KLaRu2O6 (P4/mmm) by PBE → N(E) within ~0.2 eV of E$_{F}$ 0.703 states/eV per atom
TiWO4 (I-4m2), on the lattice of NbWO4 by MS2 → N(E) within ~0.2 eV of E$_{F}$ 0.384 states/eV per atom
MoSi2-type Au$_{2}$Al, lattice fixed to that of MnAu$_{2}$ by PBEsol → N(E) within ~0.2 eV of E$_{F}$ 0.242 states/eV per atom, average electron speed at the Fermi level 11.43 10⁵ m/s
cubic Co$_{3}$Ag (Pm$\bar{3}$m), lattice fixed to that of RhCo$_{3}$ by PBEsol → N(E) within ~0.2 eV of E$_{F}$ 1.112 states/eV per atom, average electron speed at the Fermi level 3.088 10⁵ m/s, spin polarization near the Fermi level -75.13 %, maximum atom-resolved spin moment 1.727 μ_B